DFT results

When rhombohedral MgAl2TiO6 (space group R3) (-2.4% uniaxial strain along [0001]) is calculated with r²SCAN, the computed lowest direct bandgap is 3.863 eV.
We ran HISS+SOC on rhombohedral Pb2Zn2SSe3 (space group R3m) and found that its computed lowest direct bandgap is 1.653 eV and its directionally averaged hole effective mass (harmonic mean) is 0.486 m₀.